First-principles data

NiWB₂ (space group Pnma, orthorhombic)
functional: DFT (r2SCAN)
mass density: 12.03 g/cm^3
energy above the convex hull of competing phases: 33 meV/atom
DOS at the Fermi level: 0.22 per eV per atom

Be₂Th₃Si₃H (space group P6̄2m, hexagonal)
functional: the learned potential PET-MAD, at its own relaxed structure and not DFT's
mean atomic volume of the MLFF-optimized structure: 19.28 Å³/atom
E_f (MLIP energies, MLIP-relaxed geometries): -0.636 eV per atom
energy relative to competing phases from a machine-learning potential at its own optimized geometries: 59 meV/atom